Simulation summary

According to HSEsol, W2Ti2S7Se (Pm) has a calculated band gap of 0.00 eV.

At the PBEsol level, NbSnTe4 (No. 164) shows a calculated band gap of 0.00 eV.

According to r2SCAN+rVV10, Rb2NiTe2 (No. 71) (applied [100]–[010] shear of +1.5%) (remark: doubtful: the k-points may have missed a band edge, or a crossing of bands) has a calculated band gap of 0.73 eV.

According to r2SCAN, ZrO2 (P42/nmc) has a calculated band gap of 4.60 eV. Experiment gives it a band gap of 5.8 eV (tetragonal).